Simulation summary

At the r2SCAN+U level, In2V2O7 (C2/m) shows a volume of 13.3 Å³/atom.

According to r2SCAN, a (302)-oriented RaGd2O4 surface (Pnma) (spin-paired calculation) has a surface energy of 1.11 J/m2.

At the r2SCAN level, Pd2Cu5Al (Pbam) shows a net moment of 0.00 μB/atom.

At the r2SCAN+rVV10 level, Y2Se (Cmcm) shows a net moment of 0.00 μB/atom.

According to evGW0, Cd2SnGeP4 (I-4) has a calculated band gap of 1.45 eV.

According to the study of a defect in HSE06 (with r2SCAN's lattice and size correction), the Ag interstitial in lithium niobite (LiNbO2) has a defect's donor level by HSE06, below the conduction-band bottom of 0.70 eV, a defect's acceptor level by HSE06, above the valence-band top of 2.02 eV and a defect's deepest level by HSE06, from the nearer band edge of 0.70 eV.

According to r2SCAN, the (110) surface of Lu2NiAg (P4/mmm) (no spin) has a work function of 3.40 eV.

According to r2SCAN, ZnSb2O4 (P42/mbc) has a density of 5.68 g/cm³, an energy above competing phases of -9 meV/atom and a cohesive energy of 4.01 eV/atom.

According to r2SCAN+rVV10, hexagonal ZnIn2S4 (P-3m1) has a density of 4.34 g/cm³, an energy above competing phases of 83 meV/atom and a cohesive energy of 3.51 eV/atom. Measurements on ZnIn2S4 (layered hexagonal) find a density of 4.38 g/cm³.

At the the study of a defect (r2SCAN, against HSE06's band edges) level, C incorporated on the O sublattice in BaSr3O4 (Pm-3m) shows a defect's formation energy in mid-gap, under the growth that favours it of 3.26 eV.

According to DD-RSH-CAM with spin-orbit coupling, Bi2WO6 (C2/m) has a calculated excess of the least direct gap over the band gap by DD-RSH-CAM of 0.18 eV.

At the r2SCAN+U level, a neutral Mo-site vacancy in ZrMoO4 (I41/amd) shows a change of the net moment by a vacancy of -6 μB.